Computed values

When LaPt6Ge3Si (space group P-6m2) is calculated with r2SCAN, the elastic stiffness C11 is 262 GPa, the elastic stiffness C12 is 176 GPa, the elastic stiffness C13 is 138 GPa, the elastic stiffness C33 is 251 GPa and the elastic stiffness C44 is 27.1 GPa.
We ran r2SCAN on Ca₄PdN (space group C2/c) and found that its elastic stiffness C44 is 19.7 GPa, its elastic stiffness C55 is 31.3 GPa, its elastic stiffness C66 is 15.4 GPa, its elastic stiffness C15 is 2.2 GPa, its elastic stiffness C25 is 4.8 GPa and its elastic stiffness C35 is -7.3 GPa.
We ran r²SCAN+rVV10 on La₄Sb₂AsSe (space group P2/m) and found that its elastic stiffness C44 is 54.5 GPa, its elastic stiffness C55 is 54.7 GPa, its elastic stiffness C66 is 38.3 GPa, its elastic stiffness C15 is -21.0 GPa, its elastic stiffness C25 is 20.2 GPa and its elastic stiffness C35 is -0.6 GPa.
We ran r2SCAN on 9R polytype of BaIrO₃ (space group R-3m) and found that its elastic stiffness C11 is 176 GPa, its elastic stiffness C12 is 90.1 GPa, its elastic stiffness C13 is 80.3 GPa, its elastic stiffness C33 is 231 GPa, its elastic stiffness C44 is 30.8 GPa and its elastic stiffness C14 is -2.4 GPa.
We ran r2SCAN on Sc5Si2Te2 (space group Cmce) and found that its elastic stiffness C11 is 136 GPa, its elastic stiffness C12 is 43.7 GPa, its elastic stiffness C13 is 44.4 GPa, its elastic stiffness C22 is 160 GPa, its elastic stiffness C23 is 26.2 GPa and its elastic stiffness C33 is 158 GPa.
When Sr₂PdCuAs₂ (space group P-6m2) is calculated with r2SCAN, the elastic stiffness C11 is 144 GPa, the elastic stiffness C12 is 65.2 GPa, the elastic stiffness C13 is 29.5 GPa, the elastic stiffness C33 is 95.9 GPa and the elastic stiffness C44 is 32.8 GPa.
We ran r²SCAN+U on Ge₂VO₆ (space group P2₁/c) and found that its elastic stiffness C11 is 157 GPa, its elastic stiffness C12 is 42.0 GPa, its elastic stiffness C13 is 9.1 GPa, its elastic stiffness C22 is 137 GPa, its elastic stiffness C23 is 45.2 GPa and its elastic stiffness C33 is 110 GPa.
We ran r2SCAN on LaAuAl (space group Pnma) and found that its elastic stiffness C11 is 132 GPa, its elastic stiffness C12 is 44.2 GPa, its elastic stiffness C13 is 66.0 GPa, its elastic stiffness C22 is 122 GPa, its elastic stiffness C23 is 60.3 GPa and its elastic stiffness C33 is 62.8 GPa.
When La₄SiTe₂S (space group P2/m) is calculated with r²SCAN+rVV10, the elastic stiffness C11 is 107 GPa, the elastic stiffness C12 is 32.8 GPa, the elastic stiffness C13 is 49.7 GPa, the elastic stiffness C22 is 110 GPa, the elastic stiffness C23 is 50.7 GPa and the elastic stiffness C33 is 98.3 GPa.
We ran r2SCAN on Y₃Mg₃Pd₂Pt (space group P-62m) and found that its elastic stiffness C11 is 108 GPa, its elastic stiffness C12 is 64.1 GPa, its elastic stiffness C13 is 68.4 GPa, its elastic stiffness C33 is 104 GPa and its elastic stiffness C44 is 26.4 GPa.
When Cu₅Zn₂Ga (space group I4/mmm) is calculated with r2SCAN, the elastic stiffness C11 is 177 GPa, the elastic stiffness C12 is 111 GPa, the elastic stiffness C13 is 136 GPa, the elastic stiffness C33 is 154 GPa, the elastic stiffness C44 is 89.5 GPa and the elastic stiffness C66 is 67.8 GPa.
We ran r2SCAN on CrON (space group C2/m) and found that its elastic stiffness C44 is 195 GPa, its elastic stiffness C55 is 228 GPa, its elastic stiffness C66 is 162 GPa, its elastic stiffness C15 is 64.7 GPa, its elastic stiffness C25 is 15.7 GPa and its elastic stiffness C35 is 6.1 GPa.